crystal  symmetry  system  method  remark  result
O vacancy with added S near the amorphous HfO$_{2}$/amorphous In$_{2}$O$_{3}$ interface  -  5.4 Å into the amorphous HfO2 from interface 1  HISS  one site in one model; the defect moves or rebonds away from this site; includes a wider rearrangement of the stack; an unsure charge correction; its depth differs with its charge; the same calculation in HSE06 missed its lab check  thermodynamic charge-state transition energy (+6/0) measured from the valence band top of amorphous In$_{2}$O$_{3}$ 2.72 eV
surface reaction SiH$_{2}$I$_{2}$* → SiHI$_{2}$* + H* on silicon-terminated NiSi$_{2}$(111) precovered with 5.2 CH$_{2}$CHCH$_{2}$/nm²  -  1.15 nm² cell  harmonic transition-state theory on RPBE//rev-vdW-DF2  the layer has a lower arrangement that the search missed; the surface itself rearranges; the search may have missed a lower arrangement of the layer; the barrier may be too low, as DFT didn't follow the whole path  log10(s$_{r}$) at 300 °C, with s$_{r}$ the reactive sticking coefficient without blocking by the layer -19.8
GaN  -  defect pair of a manganese substitutional on gallium and a fluorine substitutional on nitrogen, charge -1, spin 5/2, about C1 symmetry, nucleus: Ga with 4 N at 1.91 to 1.96 Å, 3.19 Å from the atom with the most spin  PBEsol on HSE06 geometries  the isotropic part lacks core polarization  ⁶⁹Ga isotropic hyperfine coupling 13.1 MHz; b(⁶⁹Ga) (axial hf term, A∥ = a + 2b) 0.77 MHz
AlN  -  gold substitutional on aluminum, net spin 3 μB at charge +1 and 2 μB at charge 0  r²SCAN  such energies were too low in their lab check  vertical transition energy for radiative electron capture, initial charge state +1 3.64 eV; vertical optical ionization energy, electron to the conduction band, initial charge state 0 4.63 eV; vertical emission energy for radiative capture of a hole by the defect in charge state 0 0.27 eV; vertical absorption energy for exciting a valence band electron to the defect at charge +1 1.27 eV
added W atom in a-Al$_{3}$O$_{3}$N  -  charge 0, mean over cells  PBEsol on r²SCAN geometries  not checked against measurements; a learned potential made the glass; charge or spin leaves the guest in some cells; an electronic state is unsure; a lower path may be missing  overall barrier to travel 10 Å from the most stable position 4.55 eV
bare β-Si3N4(0001)  -  surface Si atom (bonded to 3 N, and to O of the adsorbate; 0.3 Å below the adsorbate-free surface's top heavy atom) beside intact adsorbed Ti(OiPr)4, coverage 0.67 per nm²  r²SCAN+rVV10  the surface is metastable, as it has a lower form  minimum Si–N bond length 1.70 Å; largest bond length d(Si–N) 1.77 Å; d(Si–O_ads) 1.68 Å
amorphous Ga-Zn-O with Ga:Zn = 2:1  -  O atom (bonded to 3 Ga; 3.58 Å from the defect) at interstitial H (charge -1; as a hydroxyl; nearest metals Ga at 2.4 Å, Zn at 2.5 Å, Zn at 2.7 Å, Ga at 3.2 Å and Ga at 3.2 Å)  r²SCAN  such values missed their lab check; a learned potential made the glass; metals trap two of the electrons  nuclear quadrupole coupling constant C_Q of ¹⁷O 6.13 MHz; quadrupolar asymmetry 0.21
diamond(111), with one H on each top C atom  -  etch step (*C)3CH + HF(g) → (*C)2CHF + *CH (HF breaking the C-C back bond), 0.88 nm² cell  r²SCAN+rVV10  -  ZPE(TS) − ZPE(adsorbed reactant) 0.10 eV; ZPE correction to E$_{TS}$ (referenced to the separated reactants) 0.11 eV; vibrational zero-point correction to ΔE$_{ads}$ of the unreacted molecule 0.01 eV; ZPE(product) − ZPE(separated reactants) 0.23 eV
bare Ir(111)  -  band of the Ir-F stretch of F bonded to Ir (one mode per cell) at the reacting site before the step F* + SiF3* → SiF4 (earlier: SiF4 dissociates at its bond to F), 1.0 nm² cell  r²SCAN+rVV10  -  mean bond distance of the stretching bonds 1.956 Å; axial component of the bond's Cartesian interatomic force constant 16.8 eV/Å²
uncovered (110) face of molybdenum  -  band of the antisymmetric deformation of CH3 bonded to C (4 modes per cell) at the reacting site after the step Ru(dmbd)(CO)3 → Ru(dmbd)(CO)2* + CO* (dmbd = 2,3-dimethylbutadiene), 1.1 nm² cell  r²SCAN+rVV10  such values missed their lab check in r2SCAN+rVV10; the product may have lower forms  lowest harmonic normal-mode frequency within the band 1451 1/cm; highest harmonic normal-mode frequency within the band 1488 1/cm
hydroxylated α-Al$_{2}$O$_{3}$(0001) surface with 15.3 bridging OH groups per nm²  -  band of the rock of CH3 bonded to Si (mixed with the bend of OH bonded to two Al; the highest in wavenumber of 3 such; 3 modes per cell) at the reacting site before the step O-SiMe3* + TiCl4 → O-TiCl3* + SiMe3Cl (earlier: SiMe3(NMe2) binds at O-H and loses NMe2 as HNMe2), 1.4 nm² cell  r²SCAN+rVV10  such values missed their lab check in r2SCAN+rVV10  intensity-weighted mean harmonic frequency 839 1/cm; ω$_{harm}$ (D in place of H) 714 1/cm
monoclinic ZrO$_{2}$  -  defect pair of a niobium substitutional on zirconium and a nitrogen substitutional on oxygen, charge -1, spin 1/2, on the O site with 4 Zr at a mean 2.21 Å, about C1 symmetry, nucleus: Zr with 7 O at 2.05 to 2.28 Å, 3.43 Å from the atom with the most spin  PBEsol on HSE06 geometries  hardly checked against measurements for such a metal; the isotropic part lacks core polarization  axial hyperfine parameter b of ⁹¹Zr (defined by A∥ = a + 2b) 0.71 MHz
H$_{2}$(a) → 2 H(a) over Rh(211) predosed with Cl to 5.6 atoms/nm²  -  1.07 nm² cell  harmonic transition-state theory on rev-vdW-DF2  this method missed its lab check on clean surfaces' barriers  base-10 logarithm of the forward reaction rate constant in s⁻¹ at 200 °C 13.0; base-10 logarithm of the forward reaction rate constant in s⁻¹ at 300 °C 13.1; base-10 logarithm of the forward reaction rate constant in s⁻¹ at 400 °C 13.1; common logarithm of the rate constant of the back reaction in s⁻¹ per site, at 300 °C and unit coverages 9.1; log10(s$_{r}$) at 300 °C, with s$_{r}$ the reactive sticking coefficient without blocking by the layer -0.1
amorphous In-Ga-Zn oxide (In:Ga:Zn = 4:1:1)  -  In atom (bonded to 5 O at 2.06 to 2.23 Å), defect-free, quenched sample 7  r²SCAN  such values missed their lab check, which had only other elements; a learned potential made the glass  C_Q(¹¹⁵In) 188 MHz; quadrupolar asymmetry 0.86
amorphous phase of In-Ga-Zn-O with 10:1:1 cation stoichiometry  -  O atom (neighbours In at 2.05 Å (which has 6 O), In at 2.10 Å (5 O), In at 2.10 Å (5 O); 2.07 Å from the defect) at an O vacancy (charge +2; the missing O was bonded to 3 In; nearest metals In at 1.8 Å, In at 2.4 Å, In at 2.5 Å, In at 3.2 Å and In at 3.3 Å)  r²SCAN  not checked against measurements; a learned potential made the glass; without the cell's charged background, about 0.2 eV higher per unit of positive charge; with the core hole its sign may differ  initial-state O 1s core-level binding energy shift relative to the O average in the defect-free film 0.50 eV; change in the atom's initial-state O 1s binding energy on introducing the defect 0.77 eV
bare CoSi2(111), ending in a Si-Co-Si trilayer  -  surface Si atom (bonded to 3 Co and 3 Si, and to Cl of the adsorbate; 0.1 Å below the adsorbate-free surface's top heavy atom) beside reacted GaCl3 (split into Cl2Ga (on Co and Si) and Cl (on Co and Si)), coverage 0.91 per nm²  r²SCAN ΔSCF on r²SCAN+rVV10 geometries  its lab check passed, but had no case like this; other products may be lower  Si 2p3/2 binding energy (referenced to the Fermi level, calibrated to one measured line) 99.48 eV; Si 2p3/2 BE shift from the substrate signal 0.10 eV; Si 2p3/2 initial-state shift vs. the substrate line 0.19 eV; Si 2p3/2 final-state shift vs. the substrate line -0.09 eV
RhAl  Pm-3m  Mo migration by the vacancy mechanism, on Al's site, paired with a vacancy of Al  r²SCAN  this method missed its lab check  E$_{a}$ for diffusion at constant c$_{v}$ 3.07 eV
α-cristobalite SiO$_{2}$(101) surface with a coverage of 4.9 F/nm²  -  etch step (*O)3SiF + CF3(g) → (*O)2SiF(CF3) + *O• (CF3• breaking the Si-O back bond, from the Si side), 1.63 nm² cell  r²SCAN+rVV10  charges from the smooth valence density  Bader effective charge of the reacting O atom at the reaction's saddle point -1.00 e; Bader effective charge of the reacting Si atom at the reaction's saddle point 3.18 e; Bader effective charge of the reacting C atom at the reaction's saddle point 1.26 e
Si$_{3}$H$_{8}$(ads) → SiH$_{3}$SiH$_{2}$(ads) + SiH$_{3}$(ads) on NbSi$_{2}$(10$\bar{1}$2) (Si termination, Br precoverage 6.5 nm⁻²)  -  1.53 nm² cell  rev-vdW-DF2  not checked against measurements; the surface itself rearranges; an adsorbed state may be short-lived; the layer rearranges into a higher form than its reference, and a lower one may exist  Δ$_{r}$E for separately adsorbed species -0.48 eV
interstitial H in amorphous In-Ga oxide (In:Ga = 1:2)  -  180-atom sample no. 2  HISS + transition-state theory with r²SCAN prefactors  a learned potential made the glass; the activation energy is too high, to judge by measurements  activation energy of diffusion for the defect in the +1 charge state, 100–400 °C 1.17 eV; log10 of the frequency factor D$_{0}$ for diffusion in cm²/s, charge +1, 100–400 °C -1.3
Sb-substituted ZnTe (F-43m, 3.12% Sb occupancy on the Te site, 5.6×10²⁰ cm⁻³)  -  periodic array of neutral dopants, at the undoped r2SCAN+rVV10 lattice  r²SCAN  not checked against measurements  mean Δa/a$_{0}$ (free cell) -0.033 %; dopant-induced linear strain normalized to dopant density -0.60 Å³; calculated energy gap change attributable purely to doping-induced lattice strain 0.005 eV
4H-SiC  #186  defect pair of a vacant carbon site and a vanadium substitutional on silicon, on the hexagonal site of C and the hexagonal site of Si, net spin 1 μB at charge +2 and 2 μB at charge +1, in a metastable form at charge +2  DD-r²SCAN  -  configuration coordinate displacement ΔQ for the +2/+1 transition 1.00 amu^½ Å; maximum atomic displacement between charge states +2 and +1 0.10 Å
BN  F-43m  C on B's site next to a vacancy of N, charge +1, spin 1/2, about C3v symmetry, nucleus: B with 4 N at 1.56 Å, 3.7 Å from the atom with the most spin, mean of 3 alike  HSE06  in a test radical the isotropic part was over 25% off the all-electron value  ¹¹B Fermi contact term A$_{iso}$ 3.17 MHz; ¹¹B anisotropic hyperfine constant b (A∥ = a + 2b) 0.61 MHz
interstitial hydrogen in amorphous indium tin oxide (In:Sn = 5:1)  -  Fermi level at the conduction band minimum, against ½H2  HSE06 (relaxed in HSE06)  a learned potential made the glass; not checked against measurements  std. dev. over samples of E$_{f}$ at the most stable site, charge +1 0.07 eV; standard deviation of the per-sample minimum formation energy over sites for q = -1 (non-hydride configurations excluded at q = -1) 0.30 eV